Relaxed structures from a DFT study of a C vacancy near the interface of nitrided SiO2 on the polar faces of 4H-SiC

They can include metastable forms and reference structures, such as a clean host or a free molecule. Learned potentials proposed many of the starting structures, and made any amorphous part.

A periodic cell (C82H3N13O62Si122, charge -1, net moment 1 μB), relaxed in r2SCAN:
282
Lattice="11.0972 0 0 -0.4268 11.089 0 -0.4669 -0.38 26.8402" pbc="T T T"
C 7.96 0.679 0.546
C 1.982 2.04 0.716
C 6.301 6.503 0.736
C 3.253 7.276 0.695
C 0.174 7.929 0.703
C 10.088 2.925 0.812
N 4.97 1.362 0.916
N 7.056 3.585 0.94
N 4.119 4.258 0.9
C 1.165 5.044 0.868
N 8.338 8.758 0.906
N 5.377 9.555 0.862
N 2.417 10.234 0.944
N 10.509 10.946 0.911
N 9.207 5.805 1.022
Si 9.697 1.117 1.325
Si 6.65 1.885 1.347
Si 4.997 7.842 1.284
Si 1.962 8.535 1.343
Si 10.008 9.263 1.318
Si 7.075 9.987 1.269
Si 1.541 0.304 1.372
Si 3.715 2.573 1.351
Si 0.721 3.319 1.441
Si 5.777 4.751 1.365
Si 2.9 5.495 1.412
Si 8 7.044 1.437
Si 4.111 10.745 1.367
Si 8.72 4.124 1.458
Si -0.203 6.232 1.486
C 9.658 1.118 3.225
C 6.687 1.841 3.23
C 3.673 2.575 3.245
C 5.743 4.793 3.18
C 4.969 7.766 3.189
C 1.966 8.483 3.235
C 10.091 9.209 3.23
C 7.104 10.014 3.196
C 1.55 0.36 3.259
C 0.705 3.327 3.306
C 8.766 4.076 3.327
C 2.841 5.554 3.28
C -0.16 6.272 3.334
C 7.924 7.018 3.314
C 4.119 10.721 3.251
Si 6.257 0.132 3.883
Si 3.266 0.859 3.892
Si 0.276 1.593 3.895
Si 8.38 2.34 3.908
Si 5.394 3.079 3.872
Si 2.427 3.822 3.91
Si 10.487 4.551 3.942
Si 7.371 5.265 3.946
Si 4.552 6.05 3.877
Si 1.56 6.771 3.912
Si 9.635 7.502 3.933
Si 6.675 8.281 3.883
Si 3.69 8.993 3.867
Si 0.693 9.719 3.885
Si 8.815 10.471 3.86
C 5.488 3.128 5.749
C 6.278 0.138 5.787
C 3.303 0.885 5.786
C 0.305 1.603 5.786
C 8.423 2.326 5.796
C 2.452 3.837 5.793
C 10.507 4.568 5.821
C 4.65 6.065 5.754
C 1.599 6.776 5.803
C 9.657 7.499 5.819
C 6.695 8.299 5.785
C 3.709 9.003 5.776
C 0.72 9.725 5.784
C 8.84 10.471 5.768
Si 6.236 4.945 6.213
Si 1.594 0.37 6.398
Si 9.7 1.103 6.404
Si 6.71 1.873 6.404
Si 3.778 2.634 6.391
Si 0.732 3.336 6.412
Si 2.939 5.557 6.399
Si -0.13 6.291 6.421
Si 5.008 7.776 6.405
Si 2.012 8.504 6.42
Si 10.103 9.236 6.423
Si 7.135 10 6.415
Si 4.148 10.73 6.408
Si 8.784 4.075 6.49
Si 7.93 7.007 6.518
C 1.611 0.372 8.284
C 9.715 1.107 8.288
C 6.731 1.873 8.308
C 3.773 2.617 8.276
C 0.765 3.34 8.295
C 5.941 4.847 8.254
C 2.92 5.567 8.284
C -0.107 6.309 8.302
C 5.02 7.78 8.311
C 2.027 8.513 8.325
C 10.142 9.266 8.321
C 7.149 10.005 8.316
C 4.161 10.732 8.313
C 8.875 4.079 8.351
C 8.02 7.082 8.398
Si -0.089 -0.1 8.938
Si 8.006 0.64 8.938
Si 5.028 1.375 8.931
Si 2.074 2.092 8.878
Si 10.131 2.835 8.89
Si 7.158 3.609 8.941
Si 4.225 4.348 8.891
Si 1.203 5.098 8.886
Si 3.32 7.283 8.95
Si 5.443 9.498 8.946
Si 9.296 5.812 8.962
Si 6.307 6.547 8.95
Si 0.315 8.025 8.957
Si 8.44 8.794 8.971
Si 2.454 10.239 8.952
C 2.079 2.078 10.748
C 10.124 2.835 10.742
C 8.015 0.645 10.845
C 5.022 1.372 10.836
C 7.166 3.604 10.847
C 4.19 4.339 10.836
C 1.198 5.112 10.755
C -0.079 -0.09 10.851
C 9.303 5.808 10.863
C 6.301 6.555 10.857
C 3.307 7.279 10.866
C 0.305 8.025 10.873
C 8.444 8.802 10.867
C 5.441 9.492 10.856
C 2.451 10.235 10.871
Si 0.768 3.34 11.161
Si 6.727 1.883 11.449
Si 8.895 4.067 11.449
Si 8.017 7.06 11.449
Si 1.621 0.404 11.502
Si 9.739 1.148 11.451
Si 3.74 2.614 11.451
Si 5.896 4.831 11.482
Si 2.882 5.545 11.479
Si -0.088 6.282 11.498
Si 5.013 7.759 11.499
Si 2.013 8.502 11.493
Si 10.148 9.292 11.492
Si 7.145 10.013 11.47
Si 4.168 10.734 11.465
C 0.767 3.337 12.888
C 6.71 1.891 13.325
C 8.025 7.067 13.32
C 9.754 1.177 13.356
C 3.719 2.622 13.372
C 8.93 4.057 13.377
C 5.931 4.84 13.406
C 2.856 5.511 13.431
C 4.994 7.733 13.43
C 1.995 8.494 13.386
C 10.141 9.322 13.407
C 7.134 10.02 13.362
C 4.162 10.721 13.363
C 1.62 0.426 13.503
C -0.098 6.26 13.459
Si 0.389 1.847 13.911
Si 8.433 2.366 13.94
Si 2.246 3.746 13.897
Si -0.344 4.39 13.912
Si 7.688 5.338 13.936
Si 3.711 8.993 13.942
Si 6.279 0.169 13.959
Si 3.361 0.899 14.01
Si 5.449 3.137 13.995
Si 9.704 7.59 13.968
Si 6.724 8.272 13.986
Si 8.83 10.562 13.964
Si 4.579 5.973 14.061
Si 1.597 6.739 14.089
Si 0.746 9.755 14.083
C 0.769 3.31 15.209
H 6.734 8.265 15.469
O 3.658 0.981 15.641
O 8.41 2.2 15.585
O 7.97 5.46 15.558
O 3.513 8.954 15.57
O 8.575 10.746 15.604
N 6.32 0.418 15.708
O 4.568 5.691 15.708
N 9.53 7.784 15.685
N 5.395 3.112 15.764
N 0.762 9.441 15.838
N 1.657 6.805 15.877
Si 7.942 0.763 16.207
Si 5.076 1.474 16.303
H 0.755 3.285 16.299
Si 2.158 8.448 16.306
Si 9.005 6.331 16.444
Si 5.024 4.503 16.737
O 10.375 5.455 16.722
Si -0.599 8.785 16.71
Si 0.632 6.267 17.189
O 6.134 5.177 17.724
O 0.053 7.696 17.741
O 7.931 0.881 17.789
O 3.925 3.94 17.838
O 8.238 6.784 17.766
O 2.613 8.431 17.838
O 9.768 9.692 17.839
O 4.918 1.526 17.923
Si 6.884 6.358 18.526
O 1.172 5.662 18.62
O 5.962 7.685 18.688
O 0.289 0.655 18.83
Si 4.004 2.598 18.759
O 2.522 1.993 18.975
Si 10.015 10.476 19.224
Si 7.628 0.395 19.289
O 6.035 10.348 19.333
Si 2.478 8.858 19.373
O 2.082 10.426 19.391
Si 1.727 0.745 19.579
Si 5.545 8.842 19.745
O 9.01 -0.233 19.802
O 7.434 5.818 19.939
Si 0.683 6.382 20.032
O 3.957 8.783 20.011
O 10.139 6.224 20.114
O 1.442 7.839 20.107
O 7.412 1.743 20.151
O 4.626 2.82 20.227
O -0.375 9.809 20.561
Si 8.802 5.534 20.758
O 8.919 3.905 20.884
O 6.245 8.444 21.14
O 1.408 0.87 21.177
Si 7.912 2.717 21.358
O 1.172 5.65 21.398
Si 5.117 2.619 21.752
Si 0.2 10.676 21.832
O 6.538 3.386 21.92
O 5.425 1.073 22.151
O 8.566 6.167 22.215
O 7.575 10.44 22.158
O 8.648 1.842 22.509
Si 6.596 9.211 22.503
O 10.509 0.041 22.77
O 3.966 3.113 22.757
O 1.252 9.904 22.793
Si 8.956 0.33 23.011
Si 1.266 5.779 23.005
O 5.283 9.803 23.227
O 2.302 6.936 23.44
Si 5.262 0.232 23.528
O 1.822 4.375 23.548
Si 7.715 6.622 23.492
O 7.33 8.179 23.461
O 6.377 5.721 23.639
O -0.129 6.104 23.741
O 3.7 0.228 23.859
Si 3.168 3.656 24.047
Si 2.018 10.361 24.157
O 8.606 -0.003 24.571
O 4.557 7.319 24.648
O 6.125 0.846 24.771
O 4.194 4.676 24.771
Si 5.279 5.873 24.809
O 8.613 6.531 24.808
Si 2.964 7.527 24.785
O 2.556 9.065 24.928
O 1.476 0.133 25.11
O 2.615 2.526 25.062
Si 10.096 6.035 25.108
O -0.089 2.155 25.21
O 8.241 2.346 25.346
Si 7.581 0.842 25.525
O 9.934 4.454 25.462
Si 1.387 1.648 25.687
Si 9.696 2.897 25.839
O 2.51 6.7 26.109
O -0.317 7.128 26.127
O 6.121 5.907 26.177
H 0.733 4.665 26.618

A periodic cell (C82H3N13O62Si122, charge -1, net moment 1 μB), relaxed in r2SCAN:
282
Lattice="11.0972 0 0 -0.4268 11.089 0 -0.4669 -0.38 26.8402" pbc="T T T"
C 8 0.756 0.552
C 2.054 2.099 0.732
C 6.361 6.561 0.743
C 3.303 7.321 0.695
C 0.225 7.989 0.682
C 10.144 2.989 0.82
N 8.403 8.867 0.812
N 5.029 1.419 0.937
C 1.244 5.091 0.867
N 5.421 9.607 0.858
N 2.468 10.288 0.946
N 10.568 11.028 0.899
N 7.119 3.658 0.998
N 4.232 4.328 1.003
N 9.278 5.866 0.978
Si 7.123 10.058 1.24
Si 9.746 1.185 1.326
Si 8.08 7.148 1.335
Si 5.043 7.889 1.277
Si 2.012 8.585 1.335
Si 10.064 9.343 1.28
Si 1.599 0.365 1.379
Si 6.701 1.953 1.375
Si 3.789 2.632 1.39
Si 0.784 3.372 1.445
Si 2.97 5.549 1.447
Si 4.159 10.796 1.372
Si 8.79 4.198 1.467
Si 5.883 4.833 1.483
Si -0.135 6.284 1.464
C 9.694 1.18 3.226
C 8.018 7.18 3.156
C 5.002 7.802 3.186
C 2.007 8.523 3.229
C 10.148 9.287 3.193
C 7.142 10.079 3.166
C 1.6 0.412 3.262
C 6.728 1.902 3.261
C 3.745 2.631 3.283
C 0.764 3.364 3.308
C 8.841 4.162 3.34
C 2.902 5.592 3.309
C -0.1 6.314 3.307
C 4.159 10.764 3.255
C 5.908 4.893 3.358
Si 6.713 8.341 3.826
Si 8.848 10.519 3.841
Si 6.294 0.175 3.882
Si 3.31 0.901 3.906
Si 0.314 1.633 3.897
Si 8.418 2.414 3.913
Si 5.465 3.147 3.934
Si 2.472 3.855 3.932
Si 10.561 4.593 3.947
Si 4.604 6.093 3.935
Si 1.603 6.809 3.915
Si 9.707 7.579 3.876
Si 3.725 9.03 3.865
Si 0.736 9.765 3.874
Si 7.628 5.539 3.961
C 6.692 8.235 5.725
C 8.837 10.473 5.747
C 6.29 0.128 5.784
C 3.3 0.878 5.799
C 0.306 1.603 5.787
C 8.415 2.369 5.802
C 5.463 3.115 5.818
C 2.457 3.831 5.814
C 10.566 4.559 5.82
C 4.571 6.059 5.814
C 1.587 6.787 5.805
C 9.659 7.489 5.754
C 3.712 9.005 5.775
C 0.718 9.724 5.771
Si 7.877 6.707 6.18
Si 1.583 0.358 6.398
Si 9.692 1.107 6.397
Si 6.718 1.857 6.426
Si 3.748 2.612 6.426
Si 0.74 3.327 6.42
Si 2.88 5.557 6.427
Si -0.142 6.299 6.4
Si 5.005 7.773 6.405
Si 2.007 8.506 6.417
Si 10.09 9.21 6.39
Si 7.137 9.946 6.386
Si 4.15 10.724 6.41
Si 8.818 4.113 6.481
Si 5.909 4.859 6.517
C 7.961 6.947 8.241
C 1.58 0.339 8.283
C 9.69 1.074 8.279
C 6.709 1.835 8.32
C 3.729 2.58 8.307
C 0.736 3.311 8.305
C 8.841 4.04 8.347
C 2.871 5.541 8.31
C -0.141 6.284 8.288
C 4.994 7.752 8.309
C 2.004 8.491 8.322
C 10.11 9.22 8.29
C 7.126 9.954 8.287
C 4.141 10.706 8.314
C 5.817 4.781 8.393
Si 7.987 0.59 8.928
Si 4.998 1.343 8.944
Si 2.032 2.052 8.893
Si 10.099 2.8 8.888
Si 1.155 5.075 8.895
Si 9.255 5.774 8.929
Si 6.276 6.511 8.943
Si 0.286 7.992 8.941
Si 8.397 8.691 8.877
Si 5.421 9.465 8.938
Si -0.552 10.943 8.924
Si 7.128 3.564 8.964
Si 4.127 4.299 8.976
Si 3.289 7.257 8.954
Si 2.43 10.212 8.951
C 10.091 2.797 10.742
C -0.113 -0.133 10.838
C 7.987 0.6 10.835
C 4.99 1.341 10.846
C 2.041 2.039 10.761
C 1.158 5.079 10.764
C 9.269 5.773 10.846
C 8.407 8.734 10.807
C 5.41 9.458 10.847
C 7.136 3.565 10.858
C 4.13 4.299 10.888
C 6.271 6.519 10.852
C 3.277 7.245 10.871
C 0.278 7.989 10.86
C 2.422 10.203 10.87
Si 0.732 3.306 11.167
Si 9.709 1.108 11.442
Si 8.867 4.034 11.447
Si 7.985 7.016 11.439
Si 7.121 9.962 11.444
Si 1.585 0.364 11.501
Si 6.7 1.84 11.451
Si 3.699 2.571 11.478
Si 5.858 4.795 11.487
Si 2.836 5.516 11.503
Si -0.128 6.25 11.492
Si 4.984 7.725 11.495
Si 1.981 8.469 11.489
Si 10.108 9.244 11.462
Si 4.139 10.699 11.465
C 0.737 3.304 12.894
C 9.725 1.14 13.347
C 6.684 1.853 13.325
C 7.995 7.031 13.312
C 7.11 9.978 13.343
C 3.687 2.582 13.392
C 8.901 4.024 13.375
C 5.901 4.806 13.409
C 2.82 5.48 13.448
C 4.965 7.698 13.425
C 1.963 8.461 13.381
C 10.106 9.283 13.385
C 4.134 10.685 13.363
C 1.589 0.389 13.503
C -0.131 6.228 13.458
Si 0.356 1.812 13.911
Si 8.407 2.33 13.935
Si 2.213 3.711 13.91
Si -0.376 4.357 13.914
Si 7.66 5.305 13.935
Si 3.68 8.958 13.936
Si 8.801 10.523 13.949
Si 6.254 0.129 13.952
Si 3.331 0.859 14.019
Si 5.423 3.101 13.999
Si 9.672 7.557 13.963
Si 6.696 8.236 13.977
Si 4.55 5.941 14.064
Si 1.563 6.71 14.093
Si 0.711 9.719 14.071
C 0.731 3.274 15.215
H 6.708 8.234 15.46
O 3.638 0.94 15.649
O 8.391 2.163 15.578
O 7.946 5.433 15.557
O 3.483 8.922 15.564
O 8.551 10.705 15.592
N 6.3 0.38 15.704
O 4.554 5.664 15.711
N 9.502 7.759 15.681
N 5.38 3.081 15.767
N 0.728 9.414 15.829
N 1.627 6.782 15.88
Si 7.923 0.725 16.2
Si 5.059 1.44 16.303
H 0.713 3.248 16.305
Si 2.127 8.426 16.301
Si 8.98 6.307 16.443
Si 5.015 4.478 16.739
O 10.349 5.431 16.727
Si -0.628 8.763 16.709
Si 0.605 6.246 17.191
O 6.117 5.16 17.734
O 0.024 7.675 17.74
O 7.92 0.847 17.781
O 3.914 3.917 17.838
O 8.215 6.765 17.765
O 2.585 8.425 17.832
O 9.757 9.677 17.846
O 4.904 1.497 17.923
Si 6.867 6.344 18.535
O 1.159 5.651 18.62
O 5.95 7.672 18.71
O 0.27 0.646 18.832
Si 3.992 2.575 18.754
O 2.504 1.985 18.961
Si 10.004 10.463 19.231
Si 7.617 0.377 19.286
O 6.019 10.338 19.338
Si 2.461 8.855 19.367
O 2.069 10.424 19.387
Si 1.712 0.741 19.572
O 8.995 -0.255 19.805
Si 5.528 8.835 19.759
O 7.426 5.815 19.95
Si 0.675 6.378 20.03
O 3.938 8.774 20.008
O 7.409 1.733 20.139
O 10.133 6.219 20.118
O 1.421 7.84 20.1
O 4.616 2.791 20.22
O -0.38 9.815 20.577
Si 8.799 5.524 20.759
O 8.919 3.895 20.864
O 1.407 0.879 21.172
O 6.215 8.457 21.165
Si 7.909 2.713 21.341
O 1.184 5.658 21.393
Si 5.117 2.615 21.743
Si 0.205 10.689 21.841
O 6.535 3.391 21.896
O 5.439 1.077 22.163
O 8.575 6.141 22.225
O 7.598 10.431 22.171
O 8.641 1.845 22.5
Si 6.606 9.215 22.523
O 3.965 3.123 22.74
O 10.52 0.062 22.782
O 1.264 9.932 22.806
Si 8.964 0.342 23.015
Si 1.284 5.796 22.998
O 5.32 9.826 23.279
O 2.342 6.934 23.439
O 1.817 4.383 23.544
Si 7.732 6.612 23.501
O 7.346 8.168 23.46
Si 5.288 0.257 23.554
O 6.395 5.712 23.656
O -0.106 6.156 23.726
O 3.725 0.242 23.881
Si 3.173 3.673 24.03
Si 2.038 10.379 24.17
O 8.616 0.035 24.58
O 4.589 7.333 24.662
O 6.149 0.906 24.781
O 4.189 4.698 24.751
Si 5.288 5.875 24.816
O 8.635 6.535 24.817
Si 2.992 7.536 24.785
O 2.572 9.071 24.927
O 1.511 0.153 25.136
O 2.65 2.548 25.064
Si 10.135 6.073 25.103
O -0.048 2.172 25.23
O 8.288 2.4 25.35
Si 7.609 0.905 25.531
O 10.015 4.488 25.45
Si 1.432 1.674 25.703
Si 9.748 2.942 25.844
O 2.542 6.716 26.116
O -0.275 7.179 26.107
O 6.109 5.866 26.193
H 0.829 4.705 26.618

A periodic cell (C82H3N13O62Si122, charge -1, net moment 1 μB), relaxed in r2SCAN:
282
Lattice="11.0972 0 0 -0.4268 11.089 0 -0.4669 -0.38 26.8402" pbc="T T T"
C 7.999 0.71 0.543
C 2.044 2.065 0.716
C 3.308 7.29 0.707
C 0.229 7.954 0.686
C 10.153 2.941 0.782
C 6.363 6.519 0.764
N 5.017 1.377 0.924
C 1.242 5.063 0.871
N 8.398 8.805 0.859
N 5.421 9.566 0.869
N 2.464 10.252 0.944
N 10.563 10.982 0.888
N 7.113 3.608 0.962
N 4.222 4.288 0.988
N 9.278 5.83 0.983
Si 9.746 1.144 1.308
Si 5.049 7.851 1.296
Si 2.012 8.553 1.341
Si 10.064 9.301 1.29
Si 7.122 10.012 1.252
Si 1.591 0.33 1.367
Si 6.693 1.908 1.357
Si 3.776 2.592 1.374
Si 0.778 3.34 1.432
Si 8.795 4.143 1.42
Si 2.973 5.516 1.448
Si 8.079 7.086 1.389
Si 4.154 10.759 1.371
Si 5.878 4.779 1.465
Si -0.136 6.254 1.469
C 9.692 1.142 3.207
C 6.717 1.856 3.24
C 8.021 7.087 3.241
C 5.019 7.765 3.207
C 2.011 8.497 3.236
C 10.148 9.256 3.2
C 7.146 10.033 3.18
C 1.589 0.386 3.252
C 3.724 2.592 3.265
C 0.755 3.343 3.297
C 8.863 4.081 3.262
C 5.902 4.823 3.331
C 2.916 5.564 3.313
C -0.098 6.294 3.313
C 4.154 10.729 3.256
Si 8.851 10.497 3.843
Si 6.29 0.138 3.88
Si 3.297 0.869 3.899
Si 0.304 1.615 3.887
Si 8.41 2.367 3.889
Si 5.438 3.086 3.918
Si 2.461 3.829 3.923
Si 10.541 4.57 3.934
Si 7.643 5.361 3.949
Si 4.635 6.044 3.934
Si 1.614 6.781 3.917
Si 9.72 7.558 3.896
Si 6.731 8.294 3.852
Si 3.732 8.995 3.871
Si 0.739 9.745 3.876
C 6.278 0.103 5.782
C 3.278 0.851 5.792
C 0.286 1.618 5.778
C 8.37 2.377 5.77
C 5.378 3.018 5.795
C 2.417 3.83 5.806
C 10.438 4.601 5.8
C 4.696 5.999 5.819
C 1.622 6.772 5.806
C 9.744 7.58 5.777
C 6.731 8.249 5.76
C 3.733 8.97 5.779
C 0.742 9.741 5.774
C 8.841 10.498 5.751
Si 1.571 0.374 6.396
Si 9.663 1.15 6.383
Si 6.692 1.833 6.408
Si 3.692 2.58 6.416
Si 0.663 3.365 6.402
Si 8.483 4.239 6.377
Si 2.928 5.537 6.422
Si -0.129 6.298 6.4
Si 8.057 6.997 6.377
Si 5.038 7.743 6.418
Si 2.019 8.501 6.419
Si 10.129 9.28 6.405
Si 7.145 9.975 6.4
Si 4.142 10.707 6.41
Si 5.989 4.658 6.507
C 1.569 0.367 8.281
C 9.67 1.118 8.269
C 6.69 1.859 8.311
C 3.709 2.597 8.301
C 0.709 3.347 8.288
C 8.781 4.113 8.285
C 2.872 5.558 8.304
C -0.145 6.314 8.287
C 7.978 7.048 8.316
C 4.996 7.768 8.315
C 2.002 8.509 8.322
C 10.112 9.268 8.305
C 7.122 9.992 8.3
C 4.131 10.72 8.312
C 5.812 4.799 8.386
Si 10.056 2.865 8.843
Si -0.135 -0.095 8.927
Si 7.971 0.631 8.928
Si 4.982 1.363 8.938
Si 2.009 2.084 8.885
Si 1.148 5.102 8.885
Si 9.25 5.806 8.93
Si 6.27 6.533 8.946
Si 0.283 8.024 8.944
Si 8.403 8.769 8.932
Si 5.416 9.488 8.942
Si 2.419 10.235 8.949
Si 7.114 3.591 8.964
Si 4.121 4.32 8.971
Si 3.286 7.275 8.954
C 10.067 2.843 10.711
C -0.124 -0.092 10.84
C 7.974 0.633 10.835
C 4.977 1.366 10.842
C 2.025 2.071 10.753
C 1.152 5.11 10.755
C 9.261 5.805 10.845
C 8.405 8.783 10.839
C 7.124 3.59 10.86
C 4.123 4.324 10.883
C 6.267 6.543 10.852
C 3.271 7.27 10.87
C 0.269 8.022 10.863
C 5.404 9.484 10.851
C 2.411 10.231 10.869
Si 0.712 3.338 11.151
Si 9.694 1.15 11.432
Si 8.852 4.067 11.443
Si 7.981 7.05 11.442
Si 1.575 0.397 11.499
Si 6.685 1.869 11.452
Si 3.685 2.598 11.471
Si 5.849 4.82 11.487
Si 2.829 5.541 11.498
Si -0.134 6.28 11.489
Si 4.978 7.75 11.496
Si 1.974 8.497 11.488
Si 10.107 9.285 11.475
Si 7.11 10 11.456
Si 4.128 10.726 11.464
C 0.72 3.332 12.88
C 9.712 1.174 13.339
C 6.67 1.881 13.325
C 7.988 7.061 13.314
C 3.674 2.609 13.387
C 8.89 4.053 13.371
C 5.891 4.833 13.41
C 2.812 5.506 13.443
C 4.957 7.724 13.426
C 1.957 8.488 13.381
C 10.102 9.315 13.393
C 7.099 10.01 13.35
C 4.124 10.712 13.362
C 1.579 0.419 13.501
C -0.139 6.256 13.454
Si 0.344 1.841 13.903
Si 8.394 2.361 13.934
Si 2.199 3.737 13.898
Si -0.387 4.386 13.908
Si 7.651 5.333 13.935
Si 3.674 8.984 13.936
Si 8.794 10.556 13.948
Si 6.243 0.158 13.955
Si 3.321 0.887 14.017
Si 5.41 3.127 13.998
Si 9.666 7.586 13.963
Si 6.688 8.265 13.98
Si 4.54 5.965 14.066
Si 1.556 6.736 14.091
Si 0.706 9.748 14.075
C 0.721 3.302 15.203
H 6.7 8.261 15.462
O 3.628 0.965 15.648
O 8.378 2.191 15.578
O 7.943 5.457 15.555
O 3.481 8.947 15.564
O 8.547 10.738 15.59
N 6.291 0.405 15.706
O 4.543 5.685 15.714
N 9.5 7.781 15.681
N 5.365 3.103 15.765
N 0.728 9.438 15.831
N 1.624 6.805 15.876
Si 7.915 0.752 16.2
Si 5.048 1.463 16.303
H 0.706 3.276 16.293
Si 2.126 8.447 16.301
Si 8.981 6.326 16.441
Si 5.007 4.497 16.74
O 10.351 5.451 16.722
Si -0.628 8.782 16.708
Si 0.606 6.266 17.189
O 6.122 5.169 17.726
O 0.023 7.694 17.741
O 7.915 0.863 17.782
O 3.913 3.937 17.847
O 8.222 6.777 17.768
O 2.585 8.44 17.832
O 9.752 9.696 17.84
O 4.9 1.516 17.923
Si 6.875 6.346 18.534
O 1.162 5.665 18.615
O 5.955 7.672 18.705
O 0.287 0.652 18.832
Si 3.998 2.594 18.764
O 2.513 2 18.986
Si 10.012 10.475 19.227
Si 7.623 0.385 19.286
O 6.033 10.336 19.34
Si 2.468 8.862 19.37
O 2.084 10.432 19.398
Si 1.722 0.747 19.584
O 9.008 -0.23 19.805
Si 5.537 8.834 19.756
O 7.437 5.806 19.944
Si 0.685 6.381 20.033
O 3.947 8.775 20.006
O 7.408 1.738 20.141
O 10.144 6.217 20.124
O 1.431 7.844 20.103
O 4.635 2.81 20.225
O -0.374 9.811 20.565
Si 8.808 5.519 20.759
O 8.932 3.89 20.868
O 1.407 0.873 21.183
O 6.225 8.44 21.157
Si 7.923 2.706 21.346
O 1.199 5.656 21.393
Si 5.135 2.614 21.747
Si 0.211 10.672 21.838
O 6.555 3.384 21.912
O 5.449 1.071 22.152
O 8.577 6.135 22.224
O 7.601 10.415 22.159
O 8.659 1.826 22.492
Si 6.61 9.199 22.516
O 10.525 0.031 22.784
O 3.988 3.116 22.75
O 1.272 9.906 22.794
Si 8.97 0.319 23.008
Si 1.3 5.783 23
O 5.319 9.811 23.261
O 2.355 6.92 23.447
Si 5.29 0.242 23.538
O 1.837 4.37 23.542
Si 7.738 6.602 23.504
O 7.344 8.155 23.461
O 6.408 5.695 23.67
O -0.093 6.132 23.727
O 3.726 0.228 23.858
Si 3.189 3.659 24.038
Si 2.047 10.358 24.157
O 8.615 0.002 24.569
O 4.603 7.315 24.674
O 6.148 0.881 24.773
O 4.204 4.68 24.771
Si 5.305 5.858 24.833
O 8.649 6.527 24.814
Si 3.007 7.521 24.793
O 2.591 9.059 24.921
O 1.519 0.129 25.122
O 2.66 2.528 25.062
Si 10.143 6.048 25.101
O -0.035 2.152 25.189
O 8.292 2.365 25.331
O 10.009 4.461 25.442
Si 7.609 0.871 25.521
Si 1.436 1.65 25.686
Si 9.757 2.905 25.814
O 2.553 6.704 26.124
O -0.265 7.149 26.11
O 6.132 5.859 26.209
H 0.829 4.69 26.621
